{"formula": "(10-10)-oriented RhSr6Sb2 surface", "sg": "P-62m", "case": "7.5 Å film", "xc": "HSE03", "electronic density of states near the Fermi level (within about 0.2 eV) [states/eV per atom]": 0.538}
{"formula": "(100)-oriented AlZnCa6 surface", "sg": "I4/mmm", "case": "5.3 Å film", "xc": "HSE06", "remark": "doubtful", "electronic density of states near the Fermi level (within about 0.2 eV) [states/eV per atom]": 0.691}
{"formula": "(001)-oriented In2AuPd8 surface", "sg": "Immm", "case": "18.0 Å film", "xc": "PBEsol", "electronic density of states near the Fermi level (within about 0.2 eV) [states/eV per atom]": 0.706}
{"formula": "NbCo5", "sg": "Cmmm", "case": "(100) surface, 3.6 Å film", "xc": "PBEsol", "electronic density of states near the Fermi level (within about 0.2 eV) [states/eV per atom]": 1.507, "spin polarisation near the Fermi level [%]": -41.08, "largest local magnetic moment (spin contribution) [Bohr magnetons]": 1.494}